[r2SCAN+rVV10] HfO₀.₇₄₄S₁.₂₅₆ in P3̄m1, disordered solid solution: mean first-shell distance R for Hf–S pairs = 2.55 Å, mean first-shell distance R for Hf–O pairs = 2.10 Å
[DFT (r2SCAN)] Sr₂.₅Ca₁.₅IrO₆ in R3̄c, disordered solid solution: mean first-shell distance R for Ca–O pairs = 2.52 Å, mean first-shell distance R for Sr–O pairs = 2.60 Å
[r2SCAN+rVV10] Hg₀.₀₆₇Ge₀.₉₃₃Te in R3m, disordered solid solution: mean first-shell distance R for Ge–Te pairs = 3.02 Å, mean first-shell distance R for Hg–Te pairs = 3.10 Å
[r2SCAN+rVV10] Ba₃Bi₀.₅Sb₀.₅N in P6₃/mmc, disordered solid solution: mean first-shell distance R for Ba–Bi pairs = 3.91 Å, mean first-shell distance R for Ba–Sb pairs = 3.90 Å